Simulation summary

We ran rev-vdW-DF2//r2SCAN+rVV10 on the reaction AsH2* + H* → AsH* + H2(g) (elimination from an adsorbed fragment; the group's H leaves with the other site's H) at neighbouring atoms of two dimers in one row (Si-AsH2 and Si-H) on hydrogen-passivated (2×1) reconstruction of the silicon (001) surface, outside the reaction site (2.36 nm² cell) (remark: not checked against measurements; a spin crossing wasn't calculated; its electronic state is in doubt; the saddle may be that of another motion) and found that its activation barrier is 1.99 eV and its overall barrier height, largest energy difference between any state and a later, higher one, counting desorption is 2.02 eV.